Computed values

1. titanium substituting for molybdenum in a free-standing 2H Janus MoSSe single layer: HSE06 (remark: such sites, shapes and spins missed their lab check) Bader charge of the Ti atom (charge -1) 1.66 e, net spin moment (charge -2) 0.0 μB, distance from the Ti atom to its nearest neighbour, S (charge -2) 2.40 Å, Bader charge of the Ti atom (charge -2) 1.65 e
2. clean TiO₂(110) (rutile), top Ti atom (originally bonded to 5 O) carrying 3 tfac (the surface has 3 H on its O atoms; tfac = trifluoroacetylacetonate), 1.15 nm² cell: r2SCAN+rVV10 (remark: a state may be metastable; crowded by its periodic images; sensitive to the slab's thickness) Bader charge of the Ti atom 2.36 e, total Bader charge of the ligands -1.89 e, outward displacement of the Ti atom 1.89 Å, length of the Ti atom's shortest bond to the surface 1.89 Å, number of the Ti atom's remaining bonds to the surface 3